{"formula": "NdCu2Al", "sg": "P63/mmc, hexagonal", "xc": "r2SCAN meta-GGA", "remark": "4f moments left out; the magnetic order is undecided", "magnetization M [μB per atom]": 0.1}